Calculated properties

Task: estimate the r2SCAN result for CaPd<sub>3</sub> (space group Pm-3m).
Answer: shear modulus μ 36 GPa and modulus of elasticity 96 GPa

Q: What does r2SCAN+rVV10 (on a learned potential's structures, which DFT didn't relax again where its forces were small, with any size correction from that potential's own relaxations) give for Hf2O3S (space group P4/nmm) (ion: O, by: vacancy, directions: 1) (remark: here with no correction for the supercell's size)?
A: The migration energy for vacancy-mediated O diffusion along the most favorable pathway is 0.37 eV.

Task: estimate the HSE06 result for CaY(BO3)(CO3) (space group P2/c).
Answer: calculated bandgap 6.5 eV

Q: What does HSE06 give for orthorhombic Gd<sub>2</sub>TiO<sub>5</sub>?
A: The electronic dielectric constant is 3.97, the lowest optical phonon frequency at Γ is 73 1/cm and the top of the phonon spectrum at Γ with the LO–TO correction applied is 896 1/cm.

Q: What does r2SCAN+rVV10 give for In<sub>2</sub>Te<sub>2</sub>Se (space group Cc)?
A: The lowest optical phonon frequency at Γ is 32 1/cm and the top of the phonon spectrum at Γ with the LO–TO correction applied is 236 1/cm.

Task: estimate the r2SCAN+U result for CoMnO2 (space group I-42d).
Answer: bulk elastic modulus 131 GPa

Task: estimate the r2SCAN result for the (101) surface of PaCaSb₂ (space group I4₁/amd, no. 141).
Answer: surface energy 0.7 J/m^2

Q: What does r2SCAN give for Mo<sub>5</sub>SiAs<sub>2</sub> (space group I4/mcm)?
A: The mass per unit volume is 9.26 g/cc, the decomposition energy (negative if stable) is 166 meV per atom, the energy of cohesion is 4.98 eV atom⁻¹ and the total DOS at the Fermi energy is 0.99 per eV per atom.

Q: What does r2SCAN give for Li<sub>2</sub>BiSbO<sub>6</sub>(112) surface (space group Pnn2) (remark: may be polar)?
A: The surface energy is 1.2 J/m^2.

Q: What does r2SCAN give for K<sub>2</sub>Au<sub>3</sub>Si<sub>4</sub>O<sub>8</sub> (space group P-1)?
A: The enthalpy of formation is -2.1 eV atom⁻¹.

Q: What does r2SCAN give for Zr<sub>4</sub>N<sub>5</sub> (space group I4/m)?
A: The enthalpy of formation is -1.8 eV atom⁻¹.

Task: estimate the r2SCAN result for MgSi<sub>2</sub>O<sub>5</sub> (space group Pbam).
Answer: enthalpy of formation -3.0 eV atom⁻¹